DFT results

compound & symmetry & case & theory & result \\
\hline
pseudobrookite Sc$_{2}$TiO$_{5}$ & - & - & r2SCAN & harmonic mean of the directional hole effective masses 1.423 m₀ \\
Ru-Ni-Cu compound Ru$_{2}$NiCu & P4/mmm, No. 123 & (110) slab, 3.6 Å film & r2SCAN & E$_{vac}$ − E$_{F}$ 4.8 eV \\
LaY5P6 & C2/m & - & BEEF-vdW & density of states within about 0.4 eV of the Fermi energy 0.110 states/eV per atom \\
MgHgS2 & R-3m & (11-20) surface, 5.9 Å film & WC & specific surface energy 0.5 J m-2 \\